Computed values

Calculations on a surface Ir atom (bonded to 9 Ir, and to N of the adsorbate; 0.1 Å above the adsorbate-free surface's top heavy atom; one of 3 alike) beside reacted Sn(NMe2)4 (split into C6H18N3Sn (on Ir) and C2H6N (on Ir)) on pristine Ir(111) (coverage 0.98 × 10¹⁴ cm⁻²) with PBEsol ΔSCF on r2SCAN+rVV10 geometries (remark: its lab check passed, but had no case like this; other products may be lower) yield an Ir 4f7/2 core-level binding energy (CLBE, Fermi-level reference, aligned to one measured peak) of 60.66 eV and an Ir 4f7/2 binding energy shift relative to the substrate peak of -0.14 eV.